r2SCAN+D3(BJ) gives a neutral Ti vacancy (V_Ti) (site 2 of 2) in Si8 Ti3 W1 [C2] (cell size N_atoms = 36) an average DOS within approximately ±0.4 eV of the Fermi level of 0.315 states/eV per atom.
PBEsol+D3(BJ) gives a two-dimensional (2D) nanosheet of F1 H3 O1 [Pnma] (number of layers: 1) an electron affinity of 1.64 eV.
DFT-PBE gives Re2 Ta1 (110) [I4/mmm] (d_slab = 11.1 Å) a vacuum work function of 4.71 eV.
DFT (LDA) predicts that a (001)-oriented slab of Mo (thickness ~11 Å, Ti replacing the outermost Mo atoms) has an average DOS within approximately ±0.2 eV of the Fermi level of 0.974 states/eV per atom.
DFT (LDA) gives Al1 N3 Sc1 Y1 (11-20) [P3m1] (d_slab = 4.7 Å) a surface energy per unit area of 2.74 J/m².
DFT-PBEsol predicts that Bi2 Fe2 Rb1 (101) [I4/mmm] (d_slab = 3.5 Å) has an average nearest-neighbor distance ⟨d_NN⟩ of 2.688 angstrom, a separation of the film's two opposite outermost atomic planes of 2.475 angstrom and a shortest interatomic distance of 2.284 angstrom.
PBE+D3(BJ) gives a two-dimensional (2D) nanosheet of Al2 S1 Se1 [R3m] (2 monolayers) a computed smallest valence-to-conduction band gap at the same k-point of 2.526 eV.
DFT-PBEsol gives Al1 B2 (10-11) [P6/mmm] (d_slab = 12.2 Å) an average DOS within approximately ±0.2 eV of the Fermi level of 0.111 states/eV per atom.
DFT-PBEsol gives a Fe-for-Ga substitution (Fe_Ga) (site 3 of 3) in Ga3 In1 N4 [P3m1] (substitution level 1/12) a total spin moment m_s of the cell of 5.002 Bohr magnetons and a largest local magnetic moment (spin contribution) of 3.715 Bohr magnetons.
DFT-r2SCAN predicts that Al3 As3 Ga1 Sb1 [R3m] has a V/N of 24.4 A^3/atom.
DFT-PBE predicts that Ga3 Pd7 (010) [C2/m] (d_slab = 4.1 Å) has a surface energy per unit area of 1.35 J/m².
DFT-PBE gives Pb5 Se1 Te4 (100) [C2/m] (d_slab = 13.2 Å) an average nearest-neighbor distance ⟨d_NN⟩ of 3.038 angstrom, a separation of the film's two opposite outermost atomic planes of 12.08 angstrom and a shortest interatomic distance of 2.850 angstrom.
SevenNet-0 (machine-learned potential) gives a neutral interstitial O atom (O_i) in As1 Li1 N4 Na1 P1 [I-4] (32-atom supercell, referenced to the pure elements) an E_f of 0.75 eV.
DFT-PBEsol predicts that Br1 K1 O3 (11-20) [R3m] (d_slab = 15.1 Å) (remark: doubtful: it includes the strain energy of another functional's geometry) has a surface energy per unit area of 0.21 J/m².
DFT (LDA) gives Al4 In4 S3 Se5 [Pm] a ΔE_f of -0.68 eV atom⁻¹.
MACE-MPA-0 (machine-learned potential) gives O4 Sn1 Ti1 [Pmmm] a compression modulus of 188 GPa.
PBE+D3(BJ) gives Hf1 S2 Te2 Zr1 [Pm] a ΔE_f of -1.26 eV atom⁻¹.
DFT-PBEsol gives neutral Cr on the Cu site (Cr_Cu) in Cr1 Cu1 O2 [C2/m] (cell size N_atoms = 32) a mean radial displacement of the defect's first coordination shell (positive outward) of 0.062 angstrom and a maximum atomic displacement in the host lattice of 0.071 angstrom.
DFT-PBEsol predicts that Au4 Cu1 (10-11) [R-3m] (d_slab = 7.6 Å) has a vacuum work function of 5.13 eV.
SevenNet-0 (machine-learned potential) predicts that Lu1 O6 Sc2 Y1 [R3] has a Debye temperature (elastic) of 486.7 K.
DFT-PBEsol predicts that a two-dimensional (2D) nanosheet of P1 Sb1 (in-plane strain ε_xx = ε_yy = +4.5%) has a computed largest gap near E_F of 0.288 eV and a computed energy gap between occupied and unoccupied states of 0.288 eV.
SevenNet-0 (machine-learned potential) predicts that C6 Nb1 Ta5 [C2/m] has a V/N of 11.3 A^3/atom.
DFT-PBE predicts that a neutral Au vacancy (V_Au) in Al3 Au1 La1 [I4mm] (25-atom supercell, referenced to the pure elements) (remark: doubtful: it includes the strain energy of another functional's geometry) has an E_f of 2.14 eV.
DFT (LDA) predicts that Ga2 Li3 (0001) [R-3m] (d_slab = 4.6 Å) (remark: doubtful: it includes the strain energy of another functional's geometry) has a surface energy per unit area of 0.91 J/m².